Calculated properties

ottemannite Sn2S3, (010) in-plane biaxial strain of +2% by rVV10 => frequency of the lowest Γ-point optical mode (negative values denote imaginary frequencies) 26.53 1/cm